{"compound": "Pt2CuAl", "space_group": "Fm-3m, cubic", "method": "HSE", "density of electronic states g(E) within roughly 0.2 eV on either side of the Fermi level [states/eV per atom]": 0.382, "mean Fermi velocity ⟨vF⟩ [10⁵ m/s]": 7.441, "energy relative to the I4/mmm phase [meV/atom]": 57.36}
{"compound": "AlRhH6", "space_group": "R-3m, rhombohedral", "method": "HSE", "density of electronic states g(E) within roughly 0.2 eV on either side of the Fermi level [states/eV per atom]": 0.084}
{"compound": "Ga4AlN4As", "space_group": "I-4m2, tetragonal", "system": "at 20 GPa", "method": "GGA-PBEsol", "density of electronic states g(E) within roughly 0.2 eV on either side of the Fermi level [states/eV per atom]": 0.085}
{"compound": "ordered LaZn0.5Cd0.5", "space_group": "Pmm2, orthorhombic", "method": "HSE", "density of electronic states g(E) within roughly 0.2 eV on either side of the Fermi level [states/eV per atom]": 0.998, "mean Fermi velocity ⟨vF⟩ [10⁵ m/s]": 3.331}
{"compound": "ScAl2", "space_group": "P6/mmm, hexagonal", "method": "HSE", "density of electronic states g(E) within roughly 0.2 eV on either side of the Fermi level [states/eV per atom]": 0.307, "mean Fermi velocity ⟨vF⟩ [10⁵ m/s]": 6.966}
{"compound": "MoNbCu3Al3", "space_group": "P4mm, tetragonal", "method": "AM05", "density of electronic states g(E) within roughly 0.2 eV on either side of the Fermi level [states/eV per atom]": 0.659}
{"compound": "Hf3Te2", "space_group": "I4/mmm, tetragonal", "system": "+1.5% biaxial strain in the (001) plane", "method": "optB88-vdW", "density of electronic states g(E) within roughly 0.2 eV on either side of the Fermi level [states/eV per atom]": 0.589, "strain energy Es [meV/atom]": 7.115, "average in-plane normal stress (+ tensile, − compressive) [GPa]": 2.910}
{"compound": "SrPd2GeP", "space_group": "I4mm, tetragonal", "method": "r²SCAN", "density of electronic states g(E) within roughly 0.2 eV on either side of the Fermi level [states/eV per atom]": 0.422, "direction-averaged Drude plasma frequency [eV]": 4.691, "bare in-plane plasma frequency ωp,ab [eV]": 4.159, "ħω_p,c [eV]": 5.606, "⟨ρλ⟩ (orientational average) [10⁻¹⁶ Ω m²]": 14.52, "(ρλ)_ab [10⁻¹⁶ Ω m²]": 17.41}
{"compound": "FeSi-type manganese monosilicide", "experiment": "ordered moment = 0.4 μB (B20, for Mn, approximate, helical ordered state)", "method": "HSE", "density of electronic states g(E) within roughly 0.2 eV on either side of the Fermi level [states/eV per atom]": 0.323, "near-EF spin polarization [%]": -24.69, "highest spin magnetic moment among all atomic sites [μ_B]": 3.018}
{"compound": "CaLaSe2", "space_group": "R-3m, rhombohedral", "method": "r2SCAN+SOC", "density of electronic states g(E) within roughly 0.2 eV on either side of the Fermi level [states/eV per atom]": 0.425, "mean Fermi velocity ⟨vF⟩ [10⁵ m/s]": 5.361}
{"compound": "PtPd5GeSi2", "space_group": "Amm2, orthorhombic", "method": "GGA-PBEsol", "density of electronic states g(E) within roughly 0.2 eV on either side of the Fermi level [states/eV per atom]": 0.193, "G_VRH [GPa]": 51.93, "Hill Young's modulus EH [GPa]": 143.2, "isotropic Poisson ratio (VRH)": 0.379, "speed of sound (longitudinal, polycrystalline) [km/s]": 4.909, "isotropic aggregate VS [km/s]": 2.171}
{"compound": "1T-titanium diselenide", "system": "+4.5% shear strain between [1-100] and [0001]", "method": "HSE06+D3(BJ)", "density of electronic states g(E) within roughly 0.2 eV on either side of the Fermi level [states/eV per atom]": 0.101}
{"compound": "AuInSn", "space_group": "P4_2/mmc, tetragonal", "method": "r²SCAN", "density of electronic states g(E) within roughly 0.2 eV on either side of the Fermi level [states/eV per atom]": 0.319, "direction-averaged Drude plasma frequency [eV]": 6.543, "bare in-plane plasma frequency ωp,ab [eV]": 6.646, "ħω_p,c [eV]": 6.332, "⟨ρλ⟩ (orientational average) [10⁻¹⁶ Ω m²]": 13.19, "(ρλ)_ab [10⁻¹⁶ Ω m²]": 12.82}
{"compound": "TaWGe", "space_group": "P4/nmm, tetragonal", "system": "on the lattice of TaVGe", "method": "r²SCAN", "density of electronic states g(E) within roughly 0.2 eV on either side of the Fermi level [states/eV per atom]": 0.497, "direction-averaged Drude plasma frequency [eV]": 5.176, "bare in-plane plasma frequency ωp,ab [eV]": 5.963, "ħω_p,c [eV]": 3.042, "⟨ρλ⟩ (orientational average) [10⁻¹⁶ Ω m²]": 10.86, "(ρλ)_ab [10⁻¹⁶ Ω m²]": 8.510}
{"compound": "V5Si", "space_group": "Cmmm", "method": "r2SCAN+SOC", "density of electronic states g(E) within roughly 0.2 eV on either side of the Fermi level [states/eV per atom]": 0.838}
{"compound": "LaMo2Ga2C", "space_group": "P4/mmm, tetragonal", "method": "LDA (VWN)", "density of electronic states g(E) within roughly 0.2 eV on either side of the Fermi level [states/eV per atom]": 0.478}